## HRhS2, P_S center (4-fold site) in a sheet, 1 out of 16
LAK results
remark: doubtful
work function: 5.7 eV

## Pb2SSe (Pmn21, orthorhombic), (100) surface plane, thickness t = 4.3 Å
PBEsol results
surface energy: 0.3 J/m²